Simulation summary

FePtZnCu in No. 119
functional: GGA-PBEsol
ΔH$_{f}$: -0.14 eV/atom